First-principles data

- GeSi2N4 (Pm), -2% biaxial strain in the (001) plane: vdW-DF-cx (remark: doubtful) hole mass (harmonic mean over directions) 8.751 m_e
- Sn4S5Se3 (Cm), -0.5% biaxial strain in the (001) plane: PBE (remark: doubtful) hole mass (harmonic mean over directions) 0.703 m_e
- rhombohedral Ge3Pt5Si2Ti5 (R3m, #160), (0001) biaxial strain, ε = +2.4%: PBEsol hole mass (harmonic mean over directions) 0.670 m_e, energy relative to the unstrained cell 18.29 meV/atom, mean in-plane stress, positive in tension 7.099 GPa
- orthorhombic CdSSeZn (Pmm2, #25): LDA hole mass (harmonic mean over directions) 0.182 m_e
- orthorhombic dizinc stannate (Zn2SnO4) (Pbam, #55): r²SCAN (remark: doubtful) hole mass (harmonic mean over directions) 2.345 m_e
- Bi2Te4Zn, 2D sheet, ε_biax = +2.4% in plane: GLLB-SC (remark: doubtful) hole mass (harmonic mean over directions) 0.497 m_e
- monoclinic Ge3N8Si3 (Pm, #6): PBE+D3(BJ) hole mass (harmonic mean over directions) 1.273 m_e
- tetragonal Al2LaO6Y (I-42m, #121), (001) biaxial strain, ε = -3%: optB86b-vdW (remark: doubtful) hole mass (harmonic mean over directions) 0.969 m_e
- rhombohedral Al3N8Sc5 (R-3m, #166): LDA hole mass (harmonic mean over directions) 0.441 m_e
- orthorhombic BiO6Sr2Ta (Pmm2, #25), under 8 GPa: r²SCAN (remark: doubtful) hole mass (harmonic mean over directions) 1.298 m_e
- Si2N2O (Imm2): r²SCAN (remark: doubtful) hole mass (harmonic mean over directions) 2.224 m_e
- tetragonal CaCl2Cs2H2 (P4/mmm, #123), same cell size and shape as Rb2CaH2Cl2: PBE+D4 (remark: doubtful) hole mass (harmonic mean over directions) 3.546 m_e
- tetragonal O6Pb2SnTi (P4mm, #99): rVV10 hole mass (harmonic mean over directions) 0.641 m_e, shear modulus (Hill average) 35.98 GPa, Young's modulus (Hill average) 92.98 GPa, elastic constant C11 190.8 GPa, elastic constant C12 101.2 GPa
- Cu2CdSiSe4 (I-4), +0.5% uniaxial strain along [001]: PBEsol hole mass (harmonic mean over directions) 0.158 m_e, energy relative to the unstrained cell 0.066 meV/atom, uniaxial stress, positive in tension 0.213 GPa
- WMoS2Se2 (Cm), -0.75% biaxial strain in the (100) plane: r²SCAN+rVV10 hole mass (harmonic mean over directions) 0.824 m_e
- orthorhombic O16Si3Sn9 (C222, #21), (001) biaxial strain, ε = +3%: r²SCAN+rVV10 (remark: doubtful) hole mass (harmonic mean over directions) 3.267 m_e
- SrAl2TiO6 (R32), at 7.5 GPa: PW91 hole mass (harmonic mean over directions) 1.339 m_e
- trigonal AlGaN2 (P3m1, #156), +2% uniaxial deformation along [1-100], cell otherwise fixed: PBEsol+D3 hole mass (harmonic mean over directions) 0.597 m_e
- tetragonal MgO4Sn2Zn (P4mm, #99): PBE+D3(BJ) hole mass (harmonic mean over directions) 0.685 m_e
- tetragonal O4SiSn (I-4, #82): SCAN (remark: doubtful) hole mass (harmonic mean over directions) 4.870 m_e
- cubic Al4CaMgO8 (F-43m, #216): LDA (remark: doubtful) hole mass (harmonic mean over directions) 3.562 m_e
- orthorhombic NbO10Ta3 (Pmm2, #25), (100) biaxial strain, ε = +1%: PBEsol hole mass (harmonic mean over directions) 1.854 m_e, energy relative to the unstrained cell 3.931 meV/atom, mean in-plane stress, positive in tension 4.984 GPa
- Ruddlesden-Popper Sr2SnO4 (I4/mmm), -0.8% biaxial strain in the (110) plane: mBJ (remark: doubtful) hole mass (harmonic mean over directions) 1.764 m_e
- La2YAlO6 (P4/mmm): PBE (remark: doubtful) hole mass (harmonic mean over directions) 0.689 m_e